Calculated properties

We ran a collision-limit estimate on CCSD(T)//PBE0-D3(BJ) on the gas-phase reaction W(CF3)Cl5 → WCl5 + CF3 (remark: not checked against measurements; spin-orbit coupling is treated only roughly) and found that its log10 of an upper bound on the high-pressure rate constant in s⁻¹ at 200 °C is 9.6, its log10 of an upper bound on the high-pressure rate constant in s⁻¹ at 300 °C is 11.3 and its log10 of an upper bound on the high-pressure rate constant in s⁻¹ at 400 °C is 12.4. We ran r2SCAN+rVV10//rev-vdW-DF2 on an adlayer of dmap on Ni/Si-terminated NiSi(111) (1.54 nm² cell, dmap: 1-dimethylamino-2-propoxide) (remark: not checked against measurements; lies above a mixture of thinner and denser layers in rev-vdW-DF2) and found that its mean formation energy per adsorbate at 3.2 per nm², referenced to CH4(g), H2O(g), NH3(g) and H2(g) is 3.36 eV. We ran scalar-relativistic MP2 on the zirconium–technetium neutral-atom pair in isolation (state: lowest found, energy reference: free atoms) (remark: not checked against measurements; far from CCSD(T), as second order isn't enough) and found that its interatomic potential energy U(r) at r = 1.4 Å is 14.98 eV. When Ti at the fcc Ir Σ7 (321)[-111] symmetric tilt GB (most favorable segregation site, 1 solute per 0.83 nm²) is calculated with r²SCAN, the shortest Ti-Ir distance from the solute is 2.62 Å, the q_Bader of the Ti solute is 1.63 e and the volume of the Voronoi polyhedron around the Ti solute is 15.2 Å3. We ran ωB97M-V//ωB97X-D3(BJ) on the gas-phase dissociation BMe2(NMe2)⁺ → BMe(NMe2) + CH3⁺ (remark: not checked against measurements) and found that its dissociation energy at 0 K is 5.77 eV. When the reaction acac* → CH3CCHC(CH3)O* + O* on Al/Ir-terminated IrAl(110) (acac: acetylacetonate) is calculated with rev-vdW-DF2 (remark: this method missed its lab check), the barrier height from the adsorbed reactant to the transition state is 0.33 eV. We ran r2SCAN+rVV10 on an inhibitor layer of butanethiol (bound by BuSH → C4H9S* + ½ H2) on bare ruthenium(0001) (supercell area 1.57 nm², surface density 0.6 molecules per nm²) and found that its vdW surface coverage fraction is 0.20, its diameter of the largest pinhole in the layer is 9.0 Å and its mean top-atom height of the adsorbed molecules above the surface is 4.8 Å. When an O atom (in CH3O; bonded to C, and to Hf of the surface; accepting an H bond from O) of reacted MeOH (split into CH3O (on Hf) and H (on O)) on bare m-HfO2(001) surface (at a coverage of 0.95/nm²) is calculated with HSE06 ΔSCF on r2SCAN+rVV10 geometries (remark: its lab check passed, but had no case like this; the surface is metastable, as it has a lower form; other products may be lower), the O 1s BE (vs. E_vac of the adsorbate-free surface, one-point calibration to experiment) is 536.94 eV and the oxygen 1s core-electron binding energy shift (ΔCEBE) from the same level in the substrate is 0.89 eV. We ran LC-ωPBE-D3(BJ)/SMD//B3LYP-D4 on the aqueous cleavage of the Si-Si bond of Si(SiH3)(OH)2-SiH3 (a cluster model of silicon) by HO2⁻ (keeping its O-O bond) (3 further explicit waters, etchant at 1 mol/L, associative path) (remark: this method missed its lab check) and found that its ΔG‡(25 °C, largest rise from reactants or any earlier minimum) is 46.8 kJ/mol and its log10 of the Eyring rate constant per bond (s⁻¹) at 25 °C and 1 M etchant is 4.6. When a complex of an oxygen vacancy and a zinc vacancy (V(O)–V(Zn)) in monoclinic ZnGaInO4 (space group P2/m, monoclinic) (Ga and Zn ordered in rows, charge +1, spin 1/2, on the O site with 2 Ga and 2 Zn at a mean 1.99 Å, about C1 symmetry, nucleus: O with 1 Zn at 2.03 Å and 3 In at 2.13 to 2.17 Å, 2.73 Å from the atom with the most spin) is calculated with r2SCAN on HSE06 geometries (remark: in a test radical the isotropic part was over 25% off the all-electron value), the ¹⁷O isotropic hyperfine coupling constant is -4.32 MHz and the anisotropic part b of the ¹⁷O hyperfine interaction (A∥ = a_iso + 2b) is -12.4 MHz. When an unsupported 6-cation-layer HfO2 (101) slab cleaved from the tetragonal P42/nmc phase (indexing cell: 3.6 × 3.6 × 5.2 Å, surfaces: bare, defects per 45 Å² cell: 1 Mg_Hf and 1 V_O, dopant position: second cation layer) is calculated with r2SCAN on r2SCAN+rVV10 geometries (remark: not checked against measurements; the doped film is only metastable), the solution energy (taking up rock-salt MgO and giving off monoclinic HfO2) is 0.354 eV per Mg and the E_vac offset change vs. undoped film (dopant-side face − far face) is -0.68 eV. When HfCl4 adsorbed on 4H-SiC(0001), with one OH on each top Si atom (0.98 nm² cell) is calculated with ωB97M-V//r2SCAN+rVV10 (remark: not checked against measurements; on the hexagonally stacked one of this polytype's two terraces), the molecular adsorption energy (negative if bound) is -1.27 eV.